First-principles data

tetragonal AgHg2InSe4 (space group I-42m, #121), -1% biaxial strain in the (001) plane | r²SCAN | lattice strain Δd/d0 of the (001) planes 1.515 %
Heusler NbCo2Al | r²SCAN | ΔHf -0.5 eV atom⁻¹
cubic CrNi5 (space group F-43m, #216) | PBEsol+SOC (remark: not the ground state) | DOS within ~0.2 eV of EF 2.071 states/eV per atom | largest local magnetic moment (spin contribution) 2.444 μ_B | maximum absolute site-resolved orbital moment m_orb 0.083 μ_B
MgZn2O3 (space group P3m1) | PBEsol (remark: without LO-TO splitting) | top zone-centre optical mode 582 cm^-1